Computed values

According to LDA + Kubo-Greenwood on PBEsol geometries, Mo5Si3 in amorphous form (simulated melt quench, clamped nuclei) (remark: the same calculation in r2SCAN missed its lab check on glasses; a learned potential made the glass) has a residual resistivity ρ0 of 160 μΩ cm.
At the PBEsol + Kubo-Greenwood level, random substitution of iridium by aluminum in IrAl3 (P63/mmc) (concentration 25% on the iridium sublattice, 6.2 per 100 sites overall, frozen ions, orientationally averaged) (remark: not checked against measurements; over 15% unsure, as the sampled cells differ; the perfect host distorts too; the lattice partly rebuilt itself on relaxing; a cell changed shape, which a film might not allow) shows a residual resistivity ρ0 of 126 μΩ cm and a residual resistivity per unit defect concentration of 20 μΩ cm per % of sites.
At the r2SCAN + Kubo-Greenwood on PBEsol geometries level, vacancies created by randomly removing Ca atoms in CaAl4 (I4/mmm) (concentration 30% on the calcium sublattice, 6.0 per 100 sites overall, frozen ions, orientationally averaged) (remark: not checked against measurements; the extrapolation to zero broadening is over 20% unsure; may be somewhat high, as the method gives the perfect crystal a resistivity too; a cell changed shape, which a film might not allow) shows a residual resistivity ρ0 of 19.0 μΩ cm and a residual resistivity per unit defect concentration of 3.2 μΩ cm per % of sites.
At the LDA + Kubo-Greenwood on PBEsol geometries level, vacancies created by randomly removing Al atoms in Al3Pd2 (P-3m1) (concentration 10% on the aluminum sublattice, 6.0 per 100 sites overall, frozen ions, orientationally averaged) (remark: not checked against measurements) shows a residual resistivity ρ0 of 53.0 μΩ cm and a residual resistivity per unit defect concentration of 8.8 μΩ cm per % of sites.
According to LDA + Kubo-Greenwood on PBEsol geometries, randomly located hydrogen interstitial defects (H_i) in copper dialuminide (I4/mcm) (6.2 defects per 100 lattice sites, static lattice, directionally averaged) (remark: not checked against measurements) has a residual resistivity ρ0 of 10.8 μΩ cm and a residual resistivity per unit defect concentration of 1.7 μΩ cm per % of sites.
At the PBEsol + Kubo-Greenwood level, randomly located nitrogen interstitial defects (N_i) in iridium (Fm-3m) (12.0 defects per 100 lattice sites, static lattice, directionally averaged) (remark: not checked against measurements) shows a residual resistivity ρ0 of 46.7 μΩ cm and a residual resistivity per unit defect concentration of 3.9 μΩ cm per % of sites.
According to LDA + Kubo-Greenwood on PBEsol geometries, vacancies created by randomly removing Ni atoms in trinickel silicide (Pm-3m) (concentration 8% on the nickel sublattice, 5.8 per 100 sites overall, frozen ions, orientationally averaged) (remark: not checked against measurements; the extrapolation to zero broadening is over 20% unsure; may be somewhat high, as the method gives the perfect crystal a resistivity too; the host has few or slow carriers, so it may be off severalfold) has a residual resistivity ρ0 of 194 μΩ cm and a residual resistivity per unit defect concentration of 34 μΩ cm per % of sites.
According to r2SCAN + Kubo-Greenwood on PBEsol geometries, Cu65P35 in amorphous form (simulated melt quench, clamped nuclei) (remark: this method missed its lab check on glasses; a learned potential made the glass) has a residual resistivity ρ0 of 242 μΩ cm.
At the r2SCAN + Kubo-Greenwood on PBEsol geometries level, randomly placed C atoms on Si sites in WSi2 (I4/mmm) (12.2 per 100 lattice sites, or 18% of the Si sites, atoms at rest, averaged over directions) (remark: not checked against measurements; the host has few or slow carriers, so it may be off severalfold; the lattice partly rebuilt itself on relaxing; a cell changed shape, which a film might not allow; some light atoms bonded to each other) shows a residual resistivity ρ0 of 179 μΩ cm and a residual resistivity per unit defect concentration of 15 μΩ cm per % of sites.
At the LDA + Kubo-Greenwood on PBEsol geometries level, random substitution of copper by silicon in copper (Fm-3m) (12.0 defects per 100 lattice sites, static lattice, directionally averaged) (remark: not checked against measurements) shows a residual resistivity ρ0 of 26.7 μΩ cm and a residual resistivity per unit defect concentration of 2.2 μΩ cm per % of sites.
According to LDA + Kubo-Greenwood on PBEsol geometries, Rh35Al65 in amorphous form (simulated melt quench, clamped nuclei) (remark: the same calculation in r2SCAN missed its lab check on glasses; a learned potential made the glass) has a residual resistivity ρ0 of 204 μΩ cm.
At the LDA + Kubo-Greenwood on PBEsol geometries level, vacancies created by randomly removing Al atoms in AlCu (C2/m) (concentration 6% on the aluminum sublattice, 3.0 per 100 sites overall, frozen ions, orientationally averaged) (remark: not checked against measurements) shows a residual resistivity ρ0 of 22.4 μΩ cm and a residual resistivity per unit defect concentration of 7.5 μΩ cm per % of sites.
According to PBEsol + Kubo-Greenwood, random substitution of carbon by oxygen in tungsten monocarbide (P-6m2) (concentration 12% on the carbon sublattice, 5.9 per 100 sites overall, frozen ions, orientationally averaged) (remark: not checked against measurements; over 15% unsure, as the sampled cells differ) has a residual resistivity ρ0 of 17.1 μΩ cm and a residual resistivity per unit defect concentration of 2.9 μΩ cm per % of sites.
At the r2SCAN + Kubo-Greenwood on PBEsol geometries level, Ta36Si24N40 in amorphous form (simulated melt quench, clamped nuclei) (remark: this method missed its lab check on glasses; the true value may be far higher, owing to localization; such Si-rich glasses come out far too low; a learned potential made the glass) shows a residual resistivity ρ0 of 348 μΩ cm.
At the PBEsol + Kubo-Greenwood level, randomly located nitrogen interstitial defects (N_i) in titanium (P63/mmc) (6.2 defects per 100 lattice sites, static lattice, directionally averaged) (remark: not checked against measurements; the extrapolation to zero broadening is over 20% unsure) shows a residual resistivity ρ0 of 66.1 μΩ cm and a residual resistivity per unit defect concentration of 11 μΩ cm per % of sites.
At the r2SCAN + Kubo-Greenwood on PBEsol geometries level, randomly placed interstitial O atoms in TiSi2 (Cmcm) (3.0 per 100 lattice sites, atoms at rest, averaged over directions) (remark: not checked against measurements) shows a residual resistivity ρ0 of 89.6 μΩ cm and a residual resistivity per unit defect concentration of 30 μΩ cm per % of sites.
At the PBEsol + Kubo-Greenwood level, random substitution of nitrogen by carbon in zirconium(III) nitride (Fm-3m) (concentration 6% on the nitrogen sublattice, 2.9 per 100 sites overall, frozen ions, orientationally averaged) (remark: not checked against measurements) shows a residual resistivity ρ0 of 1.9 μΩ cm and a residual resistivity per unit defect concentration of 0.66 μΩ cm per % of sites.
At the r2SCAN + Kubo-Greenwood on PBEsol geometries level, randomly placed Ru atoms on Al sites in RuAl (Pm-3m) (6.1 per 100 lattice sites, or 12% of the Al sites, atoms at rest, averaged over directions) (remark: not checked against measurements; run without spin, though such a defect may be magnetic) shows a residual resistivity ρ0 of 54.2 μΩ cm and a residual resistivity per unit defect concentration of 8.8 μΩ cm per % of sites.
According to r2SCAN + Kubo-Greenwood on PBEsol geometries, vacancies created by randomly removing Si atoms in vanadium disilicide (P6222) (concentration 18% on the silicon sublattice, 12.2 per 100 sites overall, frozen ions, orientationally averaged) (remark: not checked against measurements; the host has few or slow carriers, so it may be off severalfold; the lattice partly rebuilt itself on relaxing; a cell changed shape, which a film might not allow) has a residual resistivity ρ0 of 215 μΩ cm and a residual resistivity per unit defect concentration of 18 μΩ cm per % of sites.
At the PBEsol + Kubo-Greenwood level, randomly located oxygen interstitial defects (O_i) in nickel disilicide (Fm-3m) (5.8 defects per 100 lattice sites, static lattice, directionally averaged) (remark: not checked against measurements; not fully relaxed) shows a residual resistivity ρ0 of 121 μΩ cm and a residual resistivity per unit defect concentration of 21 μΩ cm per % of sites.
At the r2SCAN + Kubo-Greenwood on PBEsol geometries level, random substitution of silicon by phosphorus in moly disilicide (I4/mmm) (concentration 18% on the silicon sublattice, 12.2 per 100 sites overall, frozen ions, orientationally averaged) (remark: not checked against measurements; over 15% unsure, as the sampled cells differ; the extrapolation to zero broadening is over 20% unsure; the host has few or slow carriers, so it may be off severalfold) shows a residual resistivity ρ0 of 29.6 μΩ cm and a residual resistivity per unit defect concentration of 2.4 μΩ cm per % of sites.
At the LDA + Kubo-Greenwood on PBEsol geometries level, Rh65N35 in amorphous form (simulated melt quench, clamped nuclei) (remark: the same calculation in r2SCAN missed its lab check on glasses; some light atoms bonded to each other; partly a metal with trapped N2 molecules; not fully relaxed; a learned potential made the glass) shows a residual resistivity ρ0 of 155 μΩ cm.
According to PBEsol + Kubo-Greenwood, random substitution of silicon by calcium in calcium disilicide (R-3m) (concentration 9% on the silicon sublattice, 6.1 per 100 sites overall, frozen ions, orientationally averaged) (remark: not checked against measurements; the true value may be far higher, owing to localization; the lattice partly rebuilt itself on relaxing; a cell changed shape, which a film might not allow) has a residual resistivity ρ0 of 378 μΩ cm and a residual resistivity per unit defect concentration of 62 μΩ cm per % of sites.
At the r2SCAN + Kubo-Greenwood on PBEsol geometries level, random substitution of nitrogen by hydrogen in dimolybdenum nitride (I41/amd) (concentration 36% on the nitrogen sublattice, 12.0 per 100 sites overall, frozen ions, orientationally averaged) (remark: not checked against measurements; the perfect host distorts too; even the perfect host changes shape in PBEsol, so it may not keep this structure) shows a residual resistivity ρ0 of 73.8 μΩ cm and a residual resistivity per unit defect concentration of 6.2 μΩ cm per % of sites.
According to r2SCAN + Kubo-Greenwood on PBEsol geometries, randomly located oxygen interstitial defects (O_i) in titanium monosilicide (Pnma) (3.1 defects per 100 lattice sites, static lattice, directionally averaged) (remark: not checked against measurements; may be somewhat high, as the method gives the perfect crystal a resistivity too; the host has few or slow carriers, so it may be off severalfold) has a residual resistivity ρ0 of 126 μΩ cm and a residual resistivity per unit defect concentration of 40 μΩ cm per % of sites.
At the LDA + Kubo-Greenwood on PBEsol geometries level, random substitution of carbon by hydrogen in titanium(IV) carbide (Fm-3m) (concentration 12% on the carbon sublattice, 5.8 per 100 sites overall, frozen ions, orientationally averaged) (remark: not checked against measurements) shows a residual resistivity ρ0 of 195 μΩ cm and a residual resistivity per unit defect concentration of 34 μΩ cm per % of sites.
At the LDA + Kubo-Greenwood on PBEsol geometries level, amorphous Ni2Al3 (melt-quenched, atoms at rest) (remark: the same calculation in r2SCAN missed its lab check on glasses; a learned potential made the glass) shows a residual resistivity ρ0 of 106 μΩ cm.
According to r2SCAN + Kubo-Greenwood on PBEsol geometries, vacancies created by randomly removing Nb atoms in niobium trialuminide (I4/mmm) (D0_22 phase, defects on 48% of Nb sites, or 12.0 per 100 total sites, no lattice vibrations, isotropic average) (remark: not checked against measurements; unreliable and perhaps mostly an artifact, as the method gives even the perfect crystal a sizable resistivity; the host has few or slow carriers, so it may be off severalfold; a cell changed shape, which a film might not allow) has a residual resistivity ρ0 of 176 μΩ cm and a residual resistivity per unit defect concentration of 15 μΩ cm per % of sites.
According to r2SCAN + Kubo-Greenwood on PBEsol geometries, amorphous W60N15O25 (melt-quenched, atoms at rest) (remark: this method missed its lab check on glasses; its elements have begun to separate, so it may depend on the cell's size; a learned potential made the glass) has a residual resistivity ρ0 of 282 μΩ cm.
At the PBEsol + Kubo-Greenwood level, randomly placed Si atoms on Pt sites in PtSi (Pnma) (6.0 per 100 lattice sites, or 12% of the Pt sites, atoms at rest, averaged over directions) (remark: not checked against measurements; the perfect host distorts too; part may come from the host's own distortion; many defects may have changed form on relaxing) shows a residual resistivity ρ0 of 156 μΩ cm and a residual resistivity per unit defect concentration of 26 μΩ cm per % of sites.
At the r2SCAN + Kubo-Greenwood on PBEsol geometries level, random substitution of nitrogen by sulfur in hafnium(III) nitride (Fm-3m) (concentration 24% on the nitrogen sublattice, 12.0 per 100 sites overall, frozen ions, orientationally averaged) (remark: not checked against measurements) shows a residual resistivity ρ0 of 48.5 μΩ cm and a residual resistivity per unit defect concentration of 4.0 μΩ cm per % of sites.
According to LDA + Kubo-Greenwood on PBEsol geometries, Al3Li in amorphous form (simulated melt quench, clamped nuclei) (remark: the same calculation in r2SCAN missed its lab check on glasses; a learned potential made the glass) has a residual resistivity ρ0 of 45.5 μΩ cm.